First-principles data

We ran r2SCAN + T-matrix and Boltzmann transport on phosphorus on the zinc site (P_Zn) in zinc monoxide ([defect] = 1×10²⁰ cm⁻³, q = +3, ignoring scattering from mobile carriers) (remark: this method missed its lab check on dopants that give free carriers; the defect's scattering is probably a little low) and found that its mean phonon-defect scattering rate τ⁻¹ at a frequency of 1.5 THz is 8.6 ns⁻¹, its mean phonon-defect scattering rate τ⁻¹ at a frequency of 2 THz is 120 ns⁻¹, its mean phonon-defect scattering rate τ⁻¹ at a frequency of 3 THz is 130 ns⁻¹ and its mean phonon-defect scattering rate τ⁻¹ at a frequency of 4 THz is 120 ns⁻¹. When Si migration by the vacancy mechanism in ZrN [Fm-3m] (on Zr's site, paired with a vacancy of Zr) is calculated with r2SCAN (remark: not checked against measurements; activation energies built on it missed their lab check), the migration energy for three-dimensional diffusion is 3.86 eV and the E_saddle,max (solute hops) − E_min (solute–vacancy pair) is 1.17 eV. We ran scalar-relativistic LDA on the Cr + Lu system (two neutral atoms in free space) (lowest electronic state found, relative to the separated-atom limit) (remark: not checked against measurements) and found that its interaction energy at a separation of 2.2 Å is -1.331 eV and its interaction energy at a separation of 2.4 Å is -1.578 eV. When a Ga atom (neighbours O at 1.83, 1.84, 1.84 and 1.90 Å; nearest metal In at 3.06 Å) in amorphous mixed oxide of indium, gallium and zinc in the atomic proportions 5:1:6 (defect-free, melt-quenched sample 3) is calculated with r2SCAN (remark: not checked against measurements; a learned potential made the glass), the Ga 1s binding energy shift in the initial-state approximation, relative to the Ga mean in the pristine film is -0.16 eV. We ran HSE06 on sodium on the hafnium site (Na_Hf) in m-hafnium dioxide (total magnetic moment 1 μB for q = -2 and 0 μB for q = -3) (remark: one charge is never the lowest (negative U); such values missed their lab check) and found that its effective phonon energy at charge -2, -2/-3 configuration coordinate is 29 meV, its energy released on relaxing charge state -3 from the equilibrium geometry of charge state -2 to its own is 1.68 eV, its Huang–Rhys factor S for relaxation in charge state -3 from the geometry of charge state -2 is 50, its effective phonon energy at charge -3, -2/-3 configuration coordinate is 30 meV and its full width at half maximum of the emission band at 0 K for electron capture at charge -2 is 0.62 eV. We ran r2SCAN+rVV10 on epitaxial Rh strained to the in-plane lattice of Ru(0001) and found that its pseudomorphic strain of the layer relative to its own face-centred cubic (111) plane (positive when stretched) is 0.7 %. We ran HSE06 (relaxed in HSE06) on an O vacancy holding two H in amorphous Ga-Zn oxide (Ga:Zn = 2:1) (remark: a learned potential made the glass; not checked against measurements) and found that its σ(E_a,min) over sites for a single metal-to-metal H hop, q = 0 is 0.29 eV, its standard deviation among sites of the lowest energy barrier for two metal-bonded hydrogen atoms to combine into H2 in a single hop (charge 0) is 0.28 eV and its standard deviation across sites of the minimum single-step activation energy for 2 M–H → M–H + OH (M = metal, q = 0) is 0.41 eV. We ran r2SCAN on interstitial H in amorphous In-Ga-Zn oxide (In:Ga:Zn = 1:4:1) (charge -1, as a hydroxyl whose O is bonded to Ga at 1.86 Å, Ga at 1.96 Å, with the next O 1.72 Å from H) (remark: a learned potential made the glass; this method's wavenumbers just missed their lab check) and found that its harmonic O–H bond-stretching wavenumber is 3213 cm^-1, its length of the O–H bond is 0.989 Å and its QTAIM charge of H is 0.62 e. We ran PBEsol on r2SCAN geometries on silicon on the tungsten site (Si_W) in tungsten hemicarbide [P-31m] (remark: not checked against measurements) and found that its defect formation energy of dissolved Si, chemical potentials fixed by bulk Si and bulk W is 1.76 eV. We ran r2SCAN+rVV10 on wz-Al0.75Sc0.25N with a cation-site La concentration of 8.33% (fully relaxed Al32Sc12La4N48 supercell, one special quasi-random structure) and found that its mean Born effective charge of Al, ⊥ c is 2.64 e, its Z*_33(Al), mean, with axis 3 along c is 2.75 e, its mean Born effective charge of La, ⊥ c is 3.81 e, its Z*_33(La), mean, with axis 3 along c is 3.82 e, its mean Born effective charge of Sc, ⊥ c is 3.07 e and its Z*_33(Sc), mean, with axis 3 along c is 3.33 e. When one impact of a neutral 25 eV Ar atom on silicon (100) (clean p(2×2) buckled-dimer starting surface, added chlorine coverage 10.2 nm⁻²) (incident along the normal, aimed at a point 0.1 Å from the middle of the widest gap between the top atoms, on a line that passes 0.29 Å from Cl 1.1 Å below the top and 0.60 Å from Si 3.0 Å below the top, slab at 0 K, at the moment of the greatest force on the projectile) is calculated with r2SCAN (remark: not checked against measurements; one trajectory, not a mean), the system potential energy measured from that of the unperturbed target and the free projectile is 13.20 eV. When atomic I adsorbed on Ru/Si-terminated RuSi(110) (CsCl structure) (periodic surface cell of 0.97 square nanometres) is calculated with rev-vdW-DF2, the work function Φ at 4.1 nm⁻² is 4.88 eV, the layer-averaged Bader charge of the adsorbates at a surface density of 4.1 nm⁻² is -0.23 e, the work function Φ at 5.1 nm⁻² is 5.14 eV, the layer-averaged Bader charge of the adsorbates at a surface density of 5.1 nm⁻² is -0.23 e, the work function Φ at 6.2 nm⁻² is 5.26 eV and the layer-averaged Bader charge of the adsorbates at a surface density of 6.2 nm⁻² is -0.22 e. When the Br–vacancy complex in metallic rhodium [Fm-3m] (exposed to HBr and H2 at 1 bar each, equilibrium vacancy population, compound formation suppressed) is calculated with PBEsol on rescaled r2SCAN geometries (remark: not checked against measurements), the log10 of the bromine solubility (atoms per host atom) at 100 °C is -49.2, the log10 of the bromine solubility (atoms per host atom) at 400 °C is -29.1 and the log10 of the bromine solubility (atoms per host atom) at 800 °C is -19.6. When CH3C on Al3Sc(111) with mixed Al/Sc termination (periodic surface cell of 1.16 square nanometres) is calculated with RPBE//rev-vdW-DF2 (remark: not checked against measurements; the surface itself rearranges; at best metastable in rev-vdW-DF2), the E_form per adsorbate (mean, 10.3 nm⁻², reference states CH4(g), H2(g)) is 3.32 eV. When the gas-phase reaction WCl5 + cyclo[NHSiH2NHSiH2] → W(NHSiH2NHSiH2Cl)Cl4 (second reactant: a molecular model of a silazane ring of two Si; surface modeled: silicon nitride) is calculated with ωB97M-V//ωB97X-D3(BJ) (remark: not checked against measurements; a structure keeps a stray imaginary mode; strong spin-orbit coupling is left out), the ΔH_r(T = 298 K) is -162.3 kJ/mol, the Gibbs free energy of reaction at 100 °C and 1 bar is -104.0 kJ/mol, the Gibbs free energy of reaction at 200 °C and 1 bar is -87.2 kJ/mol, the Gibbs free energy of reaction at 300 °C and 1 bar is -70.4 kJ/mol and the Gibbs free energy of reaction at 400 °C and 1 bar is -53.6 kJ/mol. We ran HSE06 on r2SCAN+rVV10 geometries on In- and Nb-codoped o-ZrO2 (Pca2₁), In at 12.5% and Nb at 12.5% of the cation sublattice (fully relaxed at zero stress, one Zr24In4Nb4O64 special quasirandom structure, uniform switching path that exchanges the polar and spacer layers) and found that its theoretical VBM–CBM gap (at the transition state) is 4.73 eV.